DFT results

orthorhombic rubidium bismuth fluoride RbBiF4 [Pnma] by HSE -> computed bandgap 6.24 eV
cubic Y-Au-Bi compound Y3Au3Bi4 [I-43d] by HSE -> computed bandgap 0.75 eV
monoclinic copper(I) telluride [C2/m] by r²SCAN -> computed bandgap 0.00 eV [lab value: Cu2Te (phase not stated): optical gap 1.08 eV]
silver orthoborate-I [R32] by HSE -> computed bandgap 0.97 eV
rhombohedral beryllium aluminum oxide Be4Al2O7 [R3m] by r²SCAN -> computed bandgap 6.38 eV
ZnAlSiN3 [Cm] by DD-r2SCANH with spin-orbit coupling -> computed bandgap 4.67 eV
rhombohedral SnCa3Sr3GeS8 [R3m] by HSE -> computed bandgap 1.61 eV
monoclinic hafnium niobium sulfide HfNb2S9 [P2_1/m], no spin by vdW-DF-cx -> computed bandgap 0.00 eV